Computed values

Calculations on the neutral K vacancy (VK) (6-fold site) in triclinic K₂N₂O₅ (No. 1) (54-site supercell) with DFT (PBEsol) yield a total magnetic moment per cell of 1 μB and a largest atomic spin magnetic moment of 0.065 μB.